Calculated properties

| Formula | Symmetry | Functional | Bulk elastic modulus [GPa] |
|---|---|---|---|
| PtRaSi | P2₁3 | r2SCAN | 77 |